DFT results

HSE06 hybrid DFT run on AuLiP₂ [C2/m, no. 12] finished: cell parameter a = 9.250 Å, b-axis lattice constant = 3.253 Å, lattice parameter c = 5.752 Å, β (conventional cell) = 116.5 °
BEEF-vdW run on Y6Zn5Al [Cmmm], neutral Al-on-Y antisite (next to 1 Al and 7 Zn), 36-atom cell finished: electronic density of states near the Fermi level (within about 0.4 eV) = 0.786 states/eV per atom
r2SCAN+D3(BJ) run on Ga₆Se₅S [Cm, no. 8], sheet, number of layers: 1 (remark: doubtful) finished: valence band maximum below the vacuum level = 6.13 eV
r2SCAN meta-GGA run on Rh₂MgSrGe₂ [P4mm, no. 99], neutral antisite Rh on the Mg sublattice, supercell of 24 atoms finished: electronic density of states near the Fermi level (within about 0.4 eV) = 0.356 states/eV per atom